Simulation summary

As dangling bond (backed by two Ga and one Al) with S in place of the As near the interface of Al2O3 on As-terminated GaAs(001), in GaAs, 1.0 Å from the lower As-terminated GaAs(001)/Al2O3 interface (no. 2) | r2SCAN meta-GGA (remark: one site in one model; not checked against measurements) | passivation reaction energy (negative if exothermic) exchanging atoms with orthorhombic S8 and grey As (Fermi level at mid-gap of GaAs) -0.87 eV
GaN (hexagonal, P63mc) with 6.25% Ca occupancy on the Ga site (2.7×10²¹ cm⁻³), non-SOC calculation, ordered array of neutral impurities, host at its undoped r2SCAN lattice constants | LAK on r2SCAN geometries (remark: not checked against measurements) | mag. moment/dopant 1 μB | spin magnetic moment at the Ca site 0.06 μB | spin magnetic moment on the atoms coordinating Ca 0.70 μB
bare, unpassivated (101) surface of the anatase polymorph of TiO2, C atom (in CH3Al; bonded to 3 H and Al) of the adsorbed product of the step AlMe2* → AlMe* + Me* (earlier: AlMe3 monomer dissociates at its bond to Me), coverage = 0.86/nm2 | r2SCAN on r2SCAN+rVV10 geometries (remark: the product may have lower forms) | ground-state q_Bader(C) -0.74 e | Q_Bader of C (final state, incl. core-hole charge) -1.37 e | extra electrons in the adsorbate's Bader volumes with the core hole relative to the ground state (overestimate of charge transfer) 0.16
amorphous multicomponent oxide with In, Ga and Zn cations in a mole ratio of 1:4:1, O atom (bonded to 2 Ga and 2 Zn; 3.49 Å from the defect) at an O vacancy with one H 3.1 Å away (charge -1; as H on metal; the missing O was bonded to 3 Ga; the metals nearest to the vacant site are Ga at 1.6 Å, Ga at 2.3 Å, Ga at 2.6 Å, Ga at 3.0 Å and Zn at 3.2 Å) | r2SCAN meta-GGA (remark: such values missed their lab check; a learned potential made the glass; it may ionize in a larger cell; metals trap two of the electrons, and in HSE06 such forms are almost never as stable as charge +1; includes a lasting rearrangement of the glass) | ¹⁷O quadrupole coupling constant (C_Q) 2.66 MHz | EFG asymmetry parameter η 0.42
amorphous multicomponent oxide with In, Ga and Zn cations in a mole ratio of 3:1:1, O atom (bonded to 1 In, 1 Ga and 1 Zn at 1.84 to 2.12 Å), melt-quench model no. 6, without defects | r2SCAN with semicore states (remark: such values missed their lab check; a learned potential made the glass) | ¹⁷O quadrupole coupling constant (C_Q) 4.57 MHz
amorphous Ga-Zn-O with Ga:Zn = 1:5, O atom (neighbours Zn at 1.88 Å (which has 3 O), Ga at 1.94 Å (4 O), Zn at 2.13 Å (5 O), Zn at 2.15 Å (4 O); 2.12 Å from the defect) at an O vacancy (charge +2; the missing O was bonded to 4 Zn; nearest metals Zn at 1.9 Å, Zn at 2.0 Å, Zn at 2.3 Å, Zn at 2.4 Å and Ga at 2.9 Å), spectral broadening 1 eV, measured ZnO peak used as the energy calibration standard | r2SCAN with a full core hole (remark: not checked against measurements; a learned potential made the glass) | σ_peak (O K-edge absorption, 1st of 2 peaks) 1.05 Mb | peak absorption cross section at the oxygen K edge (2nd peak out of 2) 0.54 Mb
wurtzite-phase AlN(0001) layer between two chromium (001) contacts held at the same potential, single-domain film of 8 cation layers, sharp interfaces, bcc Cr electrodes strained to the film lattice | r2SCAN+rVV10 (remark: not checked against measurements) | out-of-plane polarization ratio P_mid-film/P_bulk 100 %
cubic gallium phosphide, Si_Ga-V_Ga, charge -2, Cs symmetry, local vibrational mode: the 3rd highest of 4 | PBEsol at r2SCAN's lattice | harmonic wavenumber for a supercell of 64 lattice sites with single-k-point sampling 419 cm^-1
wurtzite GaN (space group P63mc), Ir on Ga's site, charge +1, spin 1/2, about Cs symmetry, nucleus: Ga with 4 N at 1.93 to 1.99 Å, 3.19 Å from the atom with the most spin, mean of 2 alike | HSE06 hybrid DFT (remark: the isotropic part lacks core polarization) | isotropic hf interaction constant a of ⁶⁹Ga -12.2 MHz | anisotropic part (A∥ − a_iso)/2 of the ⁶⁹Ga hyperfine interaction 0.91 MHz
the product complex of the gas-phase reaction MoO2Br2 + Si(NH2)3 → MoOBr2 + Si(O)(NH2)3, doublet; second reactant: a molecular model of a K centre, which is a threefold Si with an unpaired electron; surface modeled: silicon nitride | ωB97X-D3(BJ) | Mo–O distance (bond broken in the reaction) 1.94 Å | Mayer bond order for the molybdenum–oxygen bond that undergoes cleavage in the reaction 0.80 | r_Si–O (bond formed during the reaction) 1.63 Å | Mayer bond order of the new Si–O bond made by the reaction 1.22
zircon-type hafnium silicate, La_Hf-H_i, charge +2, spin 1, about C1 symmetry, nucleus: O with 1 Si at 1.66 Å and 2 Hf at 2.20 to 2.31 Å, 7.76 Å from the atom with the most spin | HSE06 hybrid DFT (remark: the defect's images may have set the spin's place) | ¹⁷O A_iso -29.8 MHz | electron–nuclear dipolar coupling constant T for ¹⁷O (A∥ = A_iso + 2T) -32.3 MHz | Voronoi spin population of the atom 0.388 electrons | atomic s spin population ρ_s (PAW sphere) 0.010 electrons | PAW-sphere p spin population of the atom 0.334 electrons
W (space group Pm-3n), K migration by the vacancy mechanism, on W's site, paired with a vacancy of W | PBEsol on r2SCAN geometries (remark: the same calculation in r2SCAN missed its lab check on differences between solutes) | Q with thermal equilibrium vacancies 5.38 eV | activation energy of diffusion at a fixed vacancy concentration 1.63 eV
bixbyite indium oxide (space group #206), C_O-Ti_In, charge +2, spin 1/2, on the In site with 6 O at a mean 2.19 Å, about C1 symmetry, nucleus: C with 1 O at 1.37 Å, 1 Ti at 1.99 Å and 2 In at 2.40 to 2.46 Å, part of the defect and with the most spin | DD-PBE0 on HSE06 geometries | ¹³C Fermi contact term a 40.2 MHz | dipolar part of the ¹³C hyperfine interaction, (A∥ − A_iso)/2 48.1 MHz | Voronoi spin population of the atom 0.568 electrons
rock salt AlN with As on 2.08% of the anion sites, no applied stress or strain, modeled with an Al48N47As cell | r2SCAN meta-GGA (remark: not checked against measurements) | a lattice parameter 4.072 Å
α-cristobalite SiO2(101) slab bearing 4.9 single silanols (≡Si-OH) per square nanometer of surface, band of the bend of OH bonded to Si (mixed with the Si-O stretch of OH bonded to Si; motion of the slab's own bonds; the lower in wavenumber of 2 such; 2 modes per cell) at the reacting site before the step Zn-O-H* + HfCl4 → Zn-O-HfCl3* + HCl (earlier: ZnMe2 binds at O-H and loses Me as CH4, then H2O replaces the grafted group's Me with OH, releasing CH4), 1.6 nm² per periodic cell | rev-vdW-DF2 (remark: not checked against measurements) | I_IR per cell (E ⊥ surface) 13 km/mol
gaseous MnEt(CO)4, name: tetracarbonyl(ethyl)manganese | binary-encounter-Bethe (BEB) theory on G0W0 levels//ωB97X-D3(BJ) (remark: not checked against measurements) | Maxwellian electron-impact ionization rate coefficient at T_e = 2 eV 6.4e-16 m³/s | Maxwellian electron-impact ionization rate coefficient at T_e = 3 eV 4.2e-15 m³/s | Maxwellian electron-impact ionization rate coefficient at T_e = 5 eV 2.5e-14 m³/s | Maxwellian electron-impact ionization rate coefficient at T_e = 10 eV 1.3e-13 m³/s
amorphous multicomponent oxide with In, Ga and Zn cations in a mole ratio of 1:3:6, mean spectrum of 8 random O atoms, no defects, quench #6, broadening = 1 eV, energy calibrated to expt. ZnO peak | r2SCAN with a full core hole (remark: not checked against measurements; a learned potential made the glass) | O K-edge peak absorption cross section (single peak) 1.02 Mb
diamond (carbon), Be_C-O_C, spin-polarized, total moment 0 μB at charge state 0 and 1 μB at charge state -1 | r2SCAN meta-GGA | mass-weighted lattice relaxation ΔQ between the 0 and -1 charge states 1.46 amu^½ Å | peak atomic displacement for the 0/-1 charge-state pair 0.27 Å
ZrO2:Ga (Pca2₁, 6.25% cation-site substitution, 1.56% of O sites vacant for charge balance), film orientation (111), biaxial strain +1%, one Zr30Ga2O63 SQS, switching path: uniform, polar ↔ spacer layer swap | HSE06 on r2SCAN+rVV10 geometries | theoretical energy band gap (at the transition state) 5.20 eV
reaction NbH3Cp2(g) + 2 SiHCl3(g) + 3/2 H2(g) → NbSi2(s) + 2 CpH(g) + 6 HCl(g) | rev-vdW-DF2 (remark: this method missed its lab check, putting depositions too far uphill) | reaction energy from total electronic energies 4.01 eV | Gibbs reaction energy at 200 °C, all gases at 1 bar each 1.60 eV | Gibbs reaction energy at 300 °C, all gases at 1 bar each 1.09 eV | Gibbs reaction energy at 400 °C, all gases at 1 bar each 0.59 eV
pristine Rh(111), band of the antisymmetric deformation of CH3 bonded to Al (mixed with the antisymmetric deformation of CH3 bonded to Al and Rh; 3 modes per cell) at the reacting site after the step AlMe3 → AlMe2* + Me*, 1.0 nm² per periodic cell | r2SCAN+rVV10 (remark: the product may have lower forms) | band composition (share of the assigned motion) 66 %
F–Si(100)(2×1) with one Si–F bond per dimer atom, Si atom (in C6H15O3Si; bonded to 3 O, and to F of the surface) of reacted Si(OEt)4 (split into C6H15FO3Si (with F from the slab, with no bond to the surface) and C2H5O (on Si)), coverage = 0.85/nm2 | r2SCAN on r2SCAN+rVV10 geometries (remark: other products may be lower) | ground-state q_Bader(Si) 3.22 e | Q_Bader of Si (final state, incl. core-hole charge) 3.47 e | extra electrons in the adsorbate's Bader volumes with the core hole relative to the ground state (overestimate of charge transfer) 0.19
CH2C(CH)NCCHN on the mixed cobalt/silicon-terminated CoSi2 (110) surface | rev-vdW-DF2 | smallest bond length between C of the adsorbate and Si of the surface 1.86 Å | smallest bond length between C of the adsorbate and Co of the surface 1.97 Å | smallest bond length between N of the adsorbate and Si of the surface 1.76 Å | smallest bond length between N of the adsorbate and Co of the surface 2.06 Å | longest C–C bond in the adsorbed species 1.48 Å | longest C–N bond in the adsorbed species 1.43 Å
TiSi2 (titanium disilicide) (space group #70), Ga randomly substituted for Si, 4% of Si sites, equivalent to 2.9 per 100 total lattice sites | DFT (PBEsol) | electronic density of states at the Fermi energy, N(E_F) 0.40 states/(eV atom)
wet chemical oxidation of the Cd-S bond in CdS (cluster model Cd(OH)(H2O)2-SH) by aqueous Br2, 3 additional explicit water molecules, 1 M etchant, stepwise oxidation | LC-ωPBE-D3(BJ)/SMD//B3LYP-D4 (remark: this method missed its lab check; the metal has fewer neighbors than in many solids, so may react far more easily than its film; the metal may hold too few waters; ωB97M-V's barriers on metals are below measured ones) | free energy of activation ΔG_act (25 °C, max. rise from reactants or any prior minimum) 42.4 kJ mol⁻¹ | decadic logarithm of the Eyring–Polanyi rate per bond in s⁻¹ at 25 °C with etchant at 1 mol dm⁻³ 5.4
2H-aluminum nitride, Ga_Al-V_N, charge -2, spin 1/2, about Cs symmetry, nucleus: Ga with 3 N at 2.03 to 2.06 Å, part of the defect, 2.75 Å from the atom with the most spin | HSE06 hybrid DFT (remark: the isotropic part lacks core polarization) | ⁶⁹Ga principal hyperfine coupling constant (smallest in magnitude) -56.3 MHz | gallium-69 hyperfine parameter along the principal axis of second-strongest coupling -67.8 MHz | ⁶⁹Ga principal hyperfine coupling constant (largest in magnitude) -89.3 MHz
aqueous conversion of [Bi(C4H3O6)(H2O)3] (roughly octahedral, singlet, ligand bound by 1 alcohol O and 2 carboxyl O, protonated at alcohol O) to [Bi(C4H3O6)(H2O)4] (capped trigonal prismatic, singlet, ligand bound by 1 alcohol O and 2 carboxyl O, protonated at alcohol O), balanced by liquid water; ligand, in any protonation state: L-tartrate | PBE0-D3(BJ)/SMD//B3LYP-D4 with no outer waters (remark: not checked against measurements) | standard ΔG at 25 °C 8.8 kJ mol⁻¹
initially bare InP(110), after adsorbing 20.4 F per nm², removal of one surface atom as PF3(g), 1.47 nm² cell | r2SCAN+rVV10 (remark: not checked against measurements; a rebuilt layer, which a real surface needn't reach; an upper bound) | E_removal (easiest site found, any ligands from the surface) 0.49 eV
cubic yttrium oxide, Hf_Y-Zr_Y, charge 0, on the Y site with 6 O at 2.25 to 2.33 Å, atom: Zr with 5 O at 2.09 to 2.36 Å, part of the defect | r2SCAN meta-GGA | Zr Bader charge q (ground state) 1.75 e
RuAl (ruthenium aluminide) (space group #221), vacancy-assisted Cr migration, replacing aluminum, with an aluminum-site vacancy as its partner | PBEsol on r2SCAN geometries | transition-state chromium magnetic moment 0 μB
Mn substituting for Al at the coincidence interface of Al-terminated θ-CuAl2(001) with TiN(001), 1 solute per 0.72 nm², 1:4 surface unit cell match, twist angle 0°, TiN strain 0.3% and 0.3% | RPBE (remark: the same calculation in r2SCAN missed its lab check; an idealized interface, with no sites tried inside the TiN) | Rice-Wang ΔW_sep per solute, solute retained on the cleaved CuAl2 surface (< 0 embrittling) 0.20 eV
otherwise uncovered (11-20) surface of InN, reaction H2(g) + C2H5* → H* + C2H6(g) (exchange with a surface group; the molecule's H atom bonds to the surface group's C atom, and the rest of the molecule stays on the surface) at a surface In atom, neighbouring N capped by H, 1.40 nm² simulation cell | r2SCAN+rVV10 (remark: not checked against measurements) | forward reaction barrier from the adsorbed state 1.42 eV | TS energy vs. separated reactants 1.28 eV | E_a,rev (from adsorbed products) 1.88 eV | maximum uphill energy along the full pathway through desorption, from any state to any later one 1.42 eV